DFT results

We ran r2SCAN molecular dynamics on the recoil ejection of H from the surface of initially bare W(110), then modified (added H: 1.2 per nm²) (kick along the outward normal to the H atom, which has 3 H-W bonds to the surface and is outermost, 0.85 nm² cell at 0 K, one trajectory after a recoil of 3.276 eV) and found that its greatest force pulling the H back is 2.03 eV/Å, its rise of the H at the greatest force is 0.98 Å, its angle of its flight from the normal (as the H comes clear) is 23 degrees, its kinetic energy of its lateral motion (as the H comes clear) is 0.03 eV, its kinetic energy of the slab (as the H comes clear) is 0.01 eV and its largest displacement in the slab (as the H comes clear) is 0.01 Å.